With PBEsol on HSE06 geometries, we obtain for Fe in an interstitial position next to a Ga substitutional (Fe_i–Ga_Si) in Si (charge +1, spin 2, about Cs symmetry, nucleus: Si with 4 Si at 2.35 to 2.36 Å, 4.8 Å from the atom with the most spin, mean of 2 alike) (remark: the isotropic part lacks core polarization) a ²⁹Si isotropic hyperfine coupling constant of -1.76 MHz and an anisotropic part b of the silicon-29 hyperfine interaction (where A∥ = a + 2b) of -1.28 MHz.